At the r²SCAN level, the Nb-W-Au compound Nb₂WAu in #65 shows a gold electric field gradient (Vzz) of 14.4 ×10²¹ V/m², an EFG asymmetry parameter η at the Au site of 0.83, a magnitude of the Au quadrupole coupling constant of 191 MHz and a highest Au NQR frequency of 106 MHz.
According to r²SCAN, the La-Pd-Al compound La₄Pd₉Al₂₄ in #2 has a number of interstitial electrons per formula unit of 2.05.
According to r²SCAN, 197Au Mössbauer spectroscopy of ytterbium palladium gold silicide Yb₂Pd₃AuSi₄ in #115 has a quadrupolar splitting for Au of -0.10 mm/s, a gold electric field gradient (Vzz) of -0.95 ×10²¹ V/m² and an EFG asymmetry parameter η at the Au site of 0.00.
According to r2SCAN+rVV10, AgHgS in C2/m has a mercury electric field gradient (Vzz) of -66.8 ×10²¹ V/m², an EFG asymmetry parameter η at the Hg site of 0.04, a magnitude of the Hg quadrupole coupling constant of 625 MHz and a highest Hg NQR frequency of 313 MHz.
According to r2SCAN + SOC, MnGaNbO6 in P42nm has a manganese orbital moment m_orb for S ∥ c of -0.015 μB and an orbital contribution to the Mn magnetic moment with spins oriented along the a axis of -0.016 μB.
At the r²SCAN level, 193Ir Mössbauer spectroscopy of yttrium iridium germanide YIrGe in #129 shows a quadrupolar splitting for Ir of -0.88 mm/s, an iridium electric field gradient (Vzz) of -5.74 ×10²¹ V/m² and an EFG asymmetry parameter η at the Ir site of 0.00.
According to r²SCAN, the Ru-Pd-Pt compound RuPdPt₂ in #123 has a platinum electric field gradient (Vzz) of 0.29 ×10²¹ V/m² and an EFG asymmetry parameter η at the Pt site of 0.00.
At the r2SCAN+rVV10 with HSE06 band edges level, a H interstitial in PtOF₂ in #29 (in equilibrium with the competing phases the host would decompose into) (remark: further charges may be stable) shows a formation energy with the Fermi level at midgap of 0.00 eV.
At the r2SCAN+rVV10 and r2SCAN level, GeNF in #36 shows a polaron-renormalized hole effective mass of 5.1 m_e.
At the r²SCAN level, the cesium thallium manganese chloride Cs₂TlMnCl₆ in #225 shows a ΘCW of 146 K.
According to r2SCAN + SOC, the manganese iron cobalt germanide Mn₄FeCo₁₀Ge₅ in #166 has an iron orbital moment m_orb for S ∥ c of 0.045 μB and an orbital contribution to the Fe magnetic moment with spins oriented along the a axis of 0.044 μB.
According to HSE06 + SOC, WMo₃Te₂Se₆ in #156 has a c-axis Seebeck coefficient αc (undoped, T = 900 K) of -812 μV/K.
According to r²SCAN, HgWO₃F₂ in #11 has a mercury electric field gradient (Vzz) of -49.4 ×10²¹ V/m², an EFG asymmetry parameter η at the Hg site of 0.02, a magnitude of the Hg quadrupole coupling constant of 462 MHz and a highest Hg NQR frequency of 231 MHz.
At the r2SCAN + SOC level, the Ni-Zn-Al compound Ni₁₅ZnAl₄ in #123 shows an anisotropy constant K of 0.012 MJ/m³ and a magnetic anisotropy ΔE of 0.0011 meV per magnetic atom.
At the r2SCAN+rVV10 level, 197Au Mössbauer spectroscopy of Ba-Pd-Au-Bi compound BaPdAuBi₂ in #11 shows a quadrupolar splitting for Au of 0.28 mm/s, a gold electric field gradient (Vzz) of 2.42 ×10²¹ V/m² and an EFG asymmetry parameter η at the Au site of 0.81.
According to r2SCAN with HSE06's shift, a-SbTe₉ has a calculated band gap energy by the Tauc method of 0.727 eV and an index of refraction (n) for 1550 nm light of 4.683.
At the r2SCAN shifted to the HSE06 gap level, the strontium silver fluoride SrAg₅F₈ in #119 shows a linear absorption coefficient (direct transitions, 589 nm) of 8.1 per μm.
According to r2SCAN with HSE06 band edges, V on Al's site in BaAl(BO3)F2 in P-62c has a (1+/2+) CTL above the VBM of 1.99 eV, a (1+/2+) CTL below the CBM of 6.32 eV, a (0/1+) CTL above the VBM of 3.52 eV, a donor ionization energy (0/1+) of 4.79 eV, an acceptor ionization energy (1-/0) of 5.79 eV and a (1-/0) CTL below the CBM of 2.52 eV.
At the r²SCAN level, 193Ir Mössbauer spectroscopy of strontium nickel iridium arsenide Sr₂Ni₃IrAs₄ in #115 shows a quadrupolar splitting for Ir of -1.27 mm/s, an iridium electric field gradient (Vzz) of -8.25 ×10²¹ V/m² and an EFG asymmetry parameter η at the Ir site of 0.00.
At the r²SCAN level, the Ca-Ir-Sn compound Ca₂IrSn₈ in #123 shows an iridium electric field gradient (Vzz) of 5.13 ×10²¹ V/m² and an EFG asymmetry parameter η at the Ir site of 0.00.
At the r²SCAN level, the Ta-Ni-Pt compound TaNi₂Pt in #119 shows a platinum electric field gradient (Vzz) of -4.59 ×10²¹ V/m² and an EFG asymmetry parameter η at the Pt site of 0.00.
According to r²SCAN, the copper chromium tungsten oxide CuCr₂WO₈ in #65 has a spin stiffness D of 594 meV Å² and an A_exch of 5.8 pJ/m.
According to r²SCAN, V4Pt2CN in P-3m1 has a C14 of -1.3 GPa.
At the HSE06 + SOC level, p-type conduction in AgCu₂SbS₄ in #121 shows a maximum PF/τ at 300 K of 13 ×10¹⁰ W/(m K² s), a maximum PF/τ at 600 K of 40 ×10¹⁰ W/(m K² s) and a maximum PF/τ at 900 K of 69 ×10¹⁰ W/(m K² s).